DFT results

HLE17 run on CsKC2 [Pnma], (010) surface, 11.7 Å film finished: computed band gap = 3.27 eV
r²SCAN+D3(BJ) run on Pd2Se3 [Cmcm, no. 63], freestanding sheet, 1 layer finished: computed band gap = 0.55 eV
PBEsol+DMFT run on MnAlB [P2/m] finished: computed band gap = 0.00 eV
HSE06 hybrid DFT run on Co2ZrP2, (100)-oriented film, about 7 Å thick (on the ordered crystal's own axes), with Cu for the outermost Co finished: computed band gap = 0.00 eV